Simulation summary

ωB97M-V//ωB97X-D3(BJ) run on YCl₃(AsH₃)⁺ → AsH₃⁺ + YCl₃ (gas phase) (remark: not checked against measurements) finished: D(0 K) = 0.78 eV